Computed values

Calculations on Fe3Zn (Pm-3m) with HISS (remark: doubtful: the run may have ended in a false, metastable or unconverged electronic or spin state) yield an elastic constant C11 of 117.6 GPa, an elastic constant C12 of 158.1 GPa and an elastic constant C44 of -121.0 GPa. With AM05, we obtain for Sr2GaO4 (I4/mmm) (on the lattice of Sr2AlO4) (remark: doubtful: the average over energy may be far from the value at the Fermi level itself, and can even change the other way) a DOS near E_F (about ±0.2 eV) of 1.347 states/eV per atom. With PET-OMat-S (machine-learned potential), we obtain for Mg2Rh3In (Cmmm) (-0.75% uniaxial strain along [100]) a strain energy per atom of 0.475 meV per atom and a uniaxial normal stress (compression negative) of -1.278 GPa. Calculations on CrS (P63/mmc) with LDA (remark: not the ground state; doubtful: it relaxed to a cell whose proportions differ from the given one's by over 8%) yield a theoretical band gap of 0.00 eV.